DFT results

At the r2SCAN, with independent particles level, Sc2IrO6 [P4_2/mnm, No. 136] (gap: own, wavelength: 365, period: 100, width: 30, height: 150) shows a thin-film refractive index (n) at λ = 365 nm of 1.55 and an extinction coefficient k of the film at 365 nm of 0.61.

According to r2SCAN with the gap of VASP's G₀W₀@r2SCAN, with independent particles, BaMn2As2 (barium manganese arsenide) [I4/mmm, No. 139] (gap: G0W0, wavelength: 365, period: 100, width: 30, height: 150) has a thin-film refractive index (n) at λ = 365 nm of 2.82 and an extinction coefficient k of the film at 365 nm of 2.08.